DFT results

Crystal; Symmetry; Case; Functional; Remark; Result
HfTeH₂; R3̄m; at the lattice parameters of HfSeH₂; PET-OMAD-S+D3(BJ) (machine-learned potential); -; lowest optical phonon at the zone centre (negative if imaginary) 60.79 cm⁻¹
BaCdSe₂O₆; R3̄; -; SevenNet-0+D3(BJ) (machine-learned potential); -; lowest optical phonon at the zone centre (negative if imaginary) 72.64 cm⁻¹
ordered Sn₀.₃Si₀.₇; I4̄m2; -1.5% biaxial strain parallel to (001); SevenNet-0 (machine-learned potential); doubtful: it relaxed to a cell whose proportions differ from the given one's by over 8%; lowest optical phonon at the zone centre (negative if imaginary) 37.79 cm⁻¹
Cr₂Co; Fd3̄m; -; hybrid DFT (HSE06); -; lowest optical phonon at the zone centre (negative if imaginary) -285.9 cm⁻¹
Ni₂Ga₂Pb; P3̄m1; -; PET-OMat-S (machine-learned potential); -; lowest optical phonon at the zone centre (negative if imaginary) 63.62 cm⁻¹
Ru₅Cu₃; Amm2; -; DFT-PBEsol; -; "lowest optical phonon at the zone centre (negative if imaginary) 96.93 cm⁻¹; electron-phonon coupling constant λ 0.634; electrons' mean free path at 300 K 2.113 nm"
Mg₂YAg; F4̄3m; -; optPBE-vdW; -; lowest optical phonon at the zone centre (negative if imaginary) 99.98 cm⁻¹
chalcopyrite AgGaSe₂; -; +2.4% axial strain along [110] at fixed cross-section; hybrid DFT (HSE06); -; lowest optical phonon at the zone centre (negative if imaginary) 32.30 cm⁻¹
BaSnN; P4₂/mmc; -; MACE-MPA-0 (machine-learned potential); -; lowest optical phonon at the zone centre (negative if imaginary) -79.53 cm⁻¹
Ga₄Al₃N₃Sb₄; R3m; -; PET-OMAD-S (machine-learned potential); -; lowest optical phonon at the zone centre (negative if imaginary) 26.80 cm⁻¹
CuSnBi; P6₃mc; -; DFT (r2SCAN); -; lowest optical phonon at the zone centre (negative if imaginary) 28.41 cm⁻¹
Nb2FePtSn2; I-42d; -3% biaxial strain in the (100) plane; hybrid DFT (HSE06); -; lowest optical phonon at the zone centre (negative if imaginary) 101.5 cm⁻¹